* monoclinic Ca5Pm7Tl2Sn2N4 (P2/m): r2SCAN bulk modulus 72 GPa
* ThZr5Ni2 (P21/m): r2SCAN bulk modulus 91 GPa